Calculated properties

With DFT-LDA, we obtain for a freestanding sheet of 3R-molybdenum(IV) sulfide (number of layers: 2) an energy of cleavage of 0.22 J m-2. With PET-OMat-S+D3(BJ) (machine-learned potential), we obtain for a freestanding sheet of rhombohedral HgPbTe₂ [R3m, No. 160] (1-layer slab) an energy of cleavage of 0.35 J m-2.